Calculated properties

[r²SCAN+rVV10] SrCa₂GeI₂ (C2, No. 5): volume per atom = 34.4 Å³/atom
[r2SCAN] Ni₂Ir₃Zn₃ (P4/mmm, No. 123): volume per atom = 12.8 Å³/atom
[r2SCAN] AgScHfO4 (Pmc21): volume per atom = 12.4 Å³/atom
[r²SCAN+U+rVV10] Cs₂Y₂Ti₃O₁₀ (P2₁/c, No. 14): volume per atom = 13.9 Å³/atom